{"formula": "a-InGaZnO (In:Ga:Zn = 1:3:6)", "case": "Zn atom (bonded to 3 O; to 4 O without the defect; 3.70 Å from the defect) at an O vacancy (charge 0; the missing O was bonded to 2 Ga and 1 Zn; nearest metals Ga at 1.5 Å, Ga at 1.6 Å, Zn at 2.4 Å, Ga at 3.3 Å and Zn at 3.5 Å)", "xc": "DFT-r2SCAN", "remark": "not checked against measurements; a learned potential made the glass; with the core hole its sign may differ", "Zn 1s XPS binding energy shift (initial-state approximation) referenced to the mean of all Zn sites in the defect-free film [eV]": 0.65, "change in the atom's initial-state Zn 1s binding energy on introducing the defect [eV]": 0.49}
{"formula": "amorphous In-Ga-Zn oxide (In:Ga:Zn = 10:1:1)", "case": "Zn atom (bonded to 4 O; 3.68 Å from the defect) at an O vacancy (charge 0; the missing O was bonded to 3 In and 1 Zn; nearest metals In at 2.1 Å, In at 2.1 Å, Zn at 2.6 Å, In at 2.9 Å and Zn at 3.7 Å)", "xc": "DFT-r2SCAN", "remark": "not checked against measurements; a learned potential made the glass; with the core hole its sign may differ", "Zn 1s XPS binding energy shift (initial-state approximation) referenced to the mean of all Zn sites in the defect-free film [eV]": 0.23, "change in the atom's initial-state Zn 1s binding energy on introducing the defect [eV]": -0.09}
{"formula": "amorphous ternary oxide containing indium and zinc in a mole ratio of 2 to 1", "case": "Zn atom (bonded to 4 O; 2.49 Å from the defect) at interstitial H (charge -1; as a hydroxyl; nearest metals In at 2.5 Å, Zn at 2.5 Å, In at 2.6 Å, In at 2.7 Å and In at 3.0 Å)", "xc": "DFT-r2SCAN", "remark": "not checked against measurements; a learned potential made the glass; it may ionize in a larger cell; metals trap two of the electrons, and in HSE06 such forms are almost never as stable as charge +1; without the cell's charged background, about 0.2 eV higher per unit of positive charge; with the core hole its sign may differ", "Zn 1s XPS binding energy shift (initial-state approximation) referenced to the mean of all Zn sites in the defect-free film [eV]": -0.15, "change in the atom's initial-state Zn 1s binding energy on introducing the defect [eV]": -0.24}
{"formula": "amorphous In-Ga-Zn oxide (In:Ga:Zn = 2:1:2)", "case": "Zn atom (bonded to 3 O and 1 H; to 4 O without the defect; 1.67 Å from the defect) at an O vacancy holding one H (charge +1; as H on metal; the missing O was bonded to 1 Ga and 3 Zn; nearest metals Zn at 2.0 Å, Zn at 2.2 Å, Ga at 2.3 Å, Zn at 2.7 Å and Zn at 3.3 Å)", "xc": "DFT-r2SCAN", "remark": "not checked against measurements; a learned potential made the glass; without the cell's charged background, about 0.2 eV higher per unit of positive charge; with the core hole its sign may differ", "Zn 1s XPS binding energy shift (initial-state approximation) referenced to the mean of all Zn sites in the defect-free film [eV]": 0.11, "change in the atom's initial-state Zn 1s binding energy on introducing the defect [eV]": 0.26}
{"formula": "a-InGaZnO (In:Ga:Zn = 2:3:1)", "case": "Zn atom (bonded to 4 O; 3.44 Å from the defect) at an O vacancy holding two H (charge 0; as two H on metals; the missing O was bonded to 2 In and 1 Ga; nearest metals Ga at 1.8 Å, In at 2.1 Å, In at 2.5 Å, Ga at 3.0 Å and Zn at 3.0 Å)", "xc": "DFT-r2SCAN", "remark": "not checked against measurements; a learned potential made the glass; with the core hole its sign may differ", "Zn 1s XPS binding energy shift (initial-state approximation) referenced to the mean of all Zn sites in the defect-free film [eV]": -0.42, "change in the atom's initial-state Zn 1s binding energy on introducing the defect [eV]": -0.03}
{"formula": "amorphous ternary oxide containing indium and zinc in a mole ratio of 1 to 5", "case": "Zn atom (bonded to 4 O; 3.59 Å from the defect) at interstitial H (charge +1; as a hydroxyl; nearest metals Zn at 2.4 Å, Zn at 2.5 Å, Zn at 2.5 Å, Zn at 2.6 Å and Zn at 2.6 Å)", "xc": "DFT-r2SCAN", "remark": "not checked against measurements; a learned potential made the glass; includes a lasting rearrangement of the glass; without the cell's charged background, about 0.2 eV higher per unit of positive charge; with the core hole its sign may differ", "Zn 1s XPS binding energy shift (initial-state approximation) referenced to the mean of all Zn sites in the defect-free film [eV]": -0.17, "change in the atom's initial-state Zn 1s binding energy on introducing the defect [eV]": 0.04}
{"formula": "amorphous In-Ga-Zn oxide (In:Ga:Zn = 2:1:3)", "case": "Zn atom (bonded to 4 O; 3.65 Å from the defect) at an O vacancy holding one H (charge -1; as H on metal; the missing O was bonded to 2 In and 2 Zn; nearest metals In at 2.2 Å, In at 2.3 Å, Zn at 2.4 Å, Ga at 2.9 Å and Zn at 3.0 Å)", "xc": "DFT-r2SCAN", "remark": "not checked against measurements; a learned potential made the glass; it may ionize in a larger cell; metals trap two of the electrons, and in HSE06 such forms are almost never as stable as charge +1; without the cell's charged background, about 0.2 eV higher per unit of positive charge; with the core hole its sign may differ", "Zn 1s XPS binding energy shift (initial-state approximation) referenced to the mean of all Zn sites in the defect-free film [eV]": 0.27, "change in the atom's initial-state Zn 1s binding energy on introducing the defect [eV]": 0.04}
{"formula": "a-InGaZnO (In:Ga:Zn = 1:1:2)", "case": "Zn atom (bonded to 4 O; 3.39 Å from the defect) at an O vacancy holding two H (charge +2; as one H on metal and a hydroxyl; the missing O was bonded to 1 In, 1 Ga and 2 Zn; nearest metals Zn at 2.0 Å, Zn at 2.0 Å, In at 2.2 Å, Ga at 2.4 Å and Zn at 3.4 Å)", "xc": "DFT-r2SCAN", "remark": "not checked against measurements; a learned potential made the glass; without the cell's charged background, about 0.2 eV higher per unit of positive charge; with the core hole its sign may differ", "Zn 1s XPS binding energy shift (initial-state approximation) referenced to the mean of all Zn sites in the defect-free film [eV]": 0.40, "change in the atom's initial-state Zn 1s binding energy on introducing the defect [eV]": 0.26}
{"formula": "a-InGaZnO (In:Ga:Zn = 1:2:1)", "case": "Zn atom (bonded to 5 O; 3.64 Å from the defect) at an O vacancy with one H 3.9 Å away (charge -1; as H on metal; the missing O was bonded to 1 In and 2 Ga; the metals nearest to the vacant site are In at 1.4 Å, Ga at 1.7 Å, Zn at 2.2 Å, Ga at 2.8 Å and Zn at 3.6 Å)", "xc": "DFT-r2SCAN", "remark": "not checked against measurements; a learned potential made the glass; metals trap two of the electrons, and in HSE06 such forms are almost never as stable as charge +1; without the cell's charged background, about 0.2 eV higher per unit of positive charge; with the core hole its sign may differ", "Zn 1s XPS binding energy shift (initial-state approximation) referenced to the mean of all Zn sites in the defect-free film [eV]": -0.22, "change in the atom's initial-state Zn 1s binding energy on introducing the defect [eV]": -0.10}
{"formula": "amorphous ternary oxide containing gallium and zinc in a mole ratio of 2 to 1", "case": "Zn atom (bonded to 4 O; 3.38 Å from the defect) at an O vacancy holding one H (charge +1; as H on metal; the missing O was bonded to 3 Ga; nearest metals Ga at 1.7 Å, Ga at 2.1 Å, Ga at 3.0 Å, Ga at 3.0 Å and Zn at 3.1 Å)", "xc": "DFT-r2SCAN", "remark": "not checked against measurements; a learned potential made the glass; without the cell's charged background, about 0.2 eV higher per unit of positive charge; with the core hole its sign may differ", "Zn 1s XPS binding energy shift (initial-state approximation) referenced to the mean of all Zn sites in the defect-free film [eV]": -0.08, "change in the atom's initial-state Zn 1s binding energy on introducing the defect [eV]": 0.04}
{"formula": "a-InGaZnO (In:Ga:Zn = 1:4:1)", "case": "Zn atom (bonded to 4 O; 3.86 Å from the defect) at an O vacancy (charge +2; the missing O was bonded to 2 Ga and 1 Zn; nearest metals Zn at 2.0 Å, Ga at 2.3 Å, Ga at 2.6 Å, In at 3.0 Å and Ga at 3.7 Å)", "xc": "DFT-r2SCAN", "remark": "not checked against measurements; a learned potential made the glass; includes a lasting rearrangement of the glass; without the cell's charged background, about 0.2 eV higher per unit of positive charge; with the core hole its sign may differ", "Zn 1s XPS binding energy shift (initial-state approximation) referenced to the mean of all Zn sites in the defect-free film [eV]": -0.43, "change in the atom's initial-state Zn 1s binding energy on introducing the defect [eV]": -0.12}
{"formula": "amorphous ternary oxide containing indium and zinc in a mole ratio of 1 to 2", "case": "Zn atom (bonded to 4 O; 3.73 Å from the defect) at interstitial H (charge -1; as H on metal; nearest metals Zn at 1.7 Å, Zn at 1.7 Å, Zn at 2.6 Å, Zn at 2.7 Å and Zn at 2.9 Å)", "xc": "DFT-r2SCAN", "remark": "not checked against measurements; a learned potential made the glass; usually not the lowest form at this charge; includes a lasting rearrangement of the glass; without the cell's charged background, about 0.2 eV higher per unit of positive charge; with the core hole its sign may differ", "Zn 1s XPS binding energy shift (initial-state approximation) referenced to the mean of all Zn sites in the defect-free film [eV]": -0.28, "change in the atom's initial-state Zn 1s binding energy on introducing the defect [eV]": 0.04}
{"formula": "a-InGaZnO (In:Ga:Zn = 3:1:1)", "case": "Zn atom (bonded to 4 O; 3.91 Å from the defect) at an O vacancy (charge 0; the missing O was bonded to 3 In and 1 Zn; nearest metals In at 2.0 Å, In at 2.1 Å, Zn at 2.5 Å, In at 2.7 Å and Zn at 2.9 Å)", "xc": "DFT-r2SCAN", "remark": "not checked against measurements; a learned potential made the glass; it may ionize in a larger cell; with the core hole its sign may differ", "Zn 1s XPS binding energy shift (initial-state approximation) referenced to the mean of all Zn sites in the defect-free film [eV]": -0.13, "change in the atom's initial-state Zn 1s binding energy on introducing the defect [eV]": -0.14}
{"formula": "a-InGaZnO (In:Ga:Zn = 5:1:6)", "case": "Zn atom (bonded to 4 O; 3.66 Å from the defect) at an O vacancy (charge 0; the missing O was bonded to 3 In and 1 Zn; nearest metals Zn at 1.6 Å, In at 2.1 Å, In at 2.3 Å, In at 2.8 Å and In at 2.9 Å)", "xc": "DFT-r2SCAN", "remark": "not checked against measurements; a learned potential made the glass; with the core hole its sign may differ", "Zn 1s XPS binding energy shift (initial-state approximation) referenced to the mean of all Zn sites in the defect-free film [eV]": 0.40, "change in the atom's initial-state Zn 1s binding energy on introducing the defect [eV]": -0.01}
{"formula": "amorphous ternary oxide containing gallium and zinc in a mole ratio of 1 to 1", "case": "Zn atom (bonded to 3 O; to 4 O without the defect; 2.44 Å from the defect) at an O vacancy (charge 0; the missing O was bonded to 2 Ga and 2 Zn; nearest metals Ga at 1.2 Å, Ga at 1.6 Å, Zn at 2.4 Å, Zn at 2.4 Å and Zn at 3.4 Å)", "xc": "DFT-r2SCAN", "remark": "not checked against measurements; a learned potential made the glass; with the core hole its sign may differ", "Zn 1s XPS binding energy shift (initial-state approximation) referenced to the mean of all Zn sites in the defect-free film [eV]": 0.90, "change in the atom's initial-state Zn 1s binding energy on introducing the defect [eV]": 0.66}
{"formula": "amorphous ternary oxide containing indium and zinc in a mole ratio of 1 to 3", "case": "Zn atom (neighbours O at 1.86, 1.94, 1.97 and 2.06 Å; nearest metal In at 2.96 Å; 2.44 Å from the defect) at interstitial H (charge +1; as a hydroxyl; nearest metals Zn at 2.4 Å, Zn at 2.4 Å, Zn at 2.6 Å, Zn at 2.6 Å and In at 2.6 Å)", "xc": "DFT-r2SCAN", "remark": "not checked against measurements; a learned potential made the glass; without the cell's charged background, about 0.2 eV higher per unit of positive charge; with the core hole its sign may differ", "Zn 1s XPS binding energy shift (initial-state approximation) referenced to the mean of all Zn sites in the defect-free film [eV]": 0.14, "change in the atom's initial-state Zn 1s binding energy on introducing the defect [eV]": 0.38}
{"formula": "a-InGaZnO (In:Ga:Zn = 2:1:1)", "case": "Zn atom (with a share of the trapped electrons; neighbours O at 1.93, 1.94 and 2.04 Å; nearest metal Zn at 2.83 Å; 1.55 Å from the defect) at an O vacancy (charge 0; the missing O was bonded to 3 In and 1 Zn; nearest metals Zn at 1.5 Å, In at 2.1 Å, In at 2.1 Å, In at 2.6 Å and In at 3.5 Å)", "xc": "DFT-r2SCAN", "remark": "not checked against measurements; a learned potential made the glass; it may ionize in a larger cell; with the core hole its sign may differ", "Zn 1s XPS binding energy shift (initial-state approximation) referenced to the mean of all Zn sites in the defect-free film [eV]": 0.69, "change in the atom's initial-state Zn 1s binding energy on introducing the defect [eV]": 0.89}
{"formula": "amorphous In-Ga-Zn oxide (In:Ga:Zn = 1:1:4)", "case": "Zn atom (bonded to 4 O; 3.00 Å from the defect) at an O vacancy (charge 0; the missing O was bonded to 3 Zn; nearest metals Zn at 1.6 Å, Zn at 1.7 Å, Zn at 2.1 Å, Zn at 3.0 Å and Zn at 3.0 Å)", "xc": "DFT-r2SCAN", "remark": "not checked against measurements; a learned potential made the glass; with the core hole its sign may differ", "Zn 1s XPS binding energy shift (initial-state approximation) referenced to the mean of all Zn sites in the defect-free film [eV]": -0.30, "change in the atom's initial-state Zn 1s binding energy on introducing the defect [eV]": 0.19}
{"formula": "amorphous ternary oxide containing indium and zinc in a mole ratio of 1 to 1", "case": "Zn atom (bonded to 4 O; 3.53 Å from the defect) at interstitial H (charge -1; as H on metal; nearest metals In at 1.9 Å, In at 2.0 Å, In at 2.6 Å, In at 3.2 Å and In at 3.5 Å)", "xc": "DFT-r2SCAN", "remark": "not checked against measurements; a learned potential made the glass; usually not the lowest form at this charge; without the cell's charged background, about 0.2 eV higher per unit of positive charge; with the core hole its sign may differ", "Zn 1s XPS binding energy shift (initial-state approximation) referenced to the mean of all Zn sites in the defect-free film [eV]": 0.07, "change in the atom's initial-state Zn 1s binding energy on introducing the defect [eV]": 0.02}
{"formula": "amorphous Ga-Zn oxide (Ga:Zn = 1:5)", "case": "Zn atom (bonded to 4 O; 3.62 Å from the defect) at interstitial H (charge -1; as a hydroxyl; nearest metals Zn at 2.3 Å, Zn at 2.4 Å, Zn at 2.6 Å, Ga at 2.6 Å and Zn at 2.6 Å)", "xc": "DFT-r2SCAN", "remark": "not checked against measurements; a learned potential made the glass; metals trap two of the electrons, and in HSE06 such forms are almost never as stable as charge +1; includes a lasting rearrangement of the glass; without the cell's charged background, about 0.2 eV higher per unit of positive charge; with the core hole its sign may differ", "Zn 1s XPS binding energy shift (initial-state approximation) referenced to the mean of all Zn sites in the defect-free film [eV]": -0.18, "change in the atom's initial-state Zn 1s binding energy on introducing the defect [eV]": 0.05}
{"formula": "a-InGaZnO (In:Ga:Zn = 5:1:3)", "case": "Zn atom (bonded to 4 O; 2.76 Å from the defect) at an O vacancy (charge +2; the missing O was bonded to 2 In and 2 Zn; nearest metals In at 2.1 Å, Zn at 2.2 Å, In at 2.6 Å, Zn at 2.8 Å and In at 3.4 Å)", "xc": "DFT-r2SCAN", "remark": "not checked against measurements; a learned potential made the glass; without the cell's charged background, about 0.2 eV higher per unit of positive charge; with the core hole its sign may differ", "Zn 1s XPS binding energy shift (initial-state approximation) referenced to the mean of all Zn sites in the defect-free film [eV]": 0.20, "change in the atom's initial-state Zn 1s binding energy on introducing the defect [eV]": 0.30}
{"formula": "amorphous ternary oxide containing gallium and zinc in a mole ratio of 1 to 2", "case": "Zn atom (bonded to 4 O; 3.67 Å from the defect) at an O vacancy (charge 0; the missing O was bonded to 4 Zn; nearest metals Zn at 1.4 Å, Zn at 1.4 Å, Zn at 1.7 Å, Zn at 3.1 Å and Zn at 3.4 Å)", "xc": "DFT-r2SCAN", "remark": "not checked against measurements; a learned potential made the glass; with the core hole its sign may differ", "Zn 1s XPS binding energy shift (initial-state approximation) referenced to the mean of all Zn sites in the defect-free film [eV]": -0.20, "change in the atom's initial-state Zn 1s binding energy on introducing the defect [eV]": -0.20}
{"formula": "a-InGaZnO (In:Ga:Zn = 1:3:2)", "case": "Zn atom (bonded to 4 O; 3.92 Å from the defect) at interstitial H (charge -1; as H on metal; nearest metals Ga at 1.8 Å, In at 2.1 Å, Ga at 2.5 Å, Zn at 2.6 Å and Ga at 2.6 Å)", "xc": "DFT-r2SCAN", "remark": "not checked against measurements; a learned potential made the glass; usually not the lowest form at this charge; without the cell's charged background, about 0.2 eV higher per unit of positive charge; with the core hole its sign may differ", "Zn 1s XPS binding energy shift (initial-state approximation) referenced to the mean of all Zn sites in the defect-free film [eV]": -0.17, "change in the atom's initial-state Zn 1s binding energy on introducing the defect [eV]": 0.00}
{"formula": "a-InGaZnO (In:Ga:Zn = 3:2:1)", "case": "Zn atom (bonded to 4 O and 1 H; to 5 O without the defect; 1.76 Å from the defect) at an O vacancy with one H 2.9 Å away (charge -1; as H on metal; the missing O was bonded to 1 In, 1 Ga and 2 Zn; the metals nearest to the vacant site are Ga at 1.7 Å, In at 1.9 Å, Zn at 2.2 Å, Zn at 2.3 Å and In at 3.6 Å)", "xc": "DFT-r2SCAN", "remark": "not checked against measurements; a learned potential made the glass; it may ionize in a larger cell; metals trap two of the electrons, and in HSE06 such forms are almost never as stable as charge +1; without the cell's charged background, about 0.2 eV higher per unit of positive charge; with the core hole its sign may differ", "Zn 1s XPS binding energy shift (initial-state approximation) referenced to the mean of all Zn sites in the defect-free film [eV]": 0.25, "change in the atom's initial-state Zn 1s binding energy on introducing the defect [eV]": 0.34}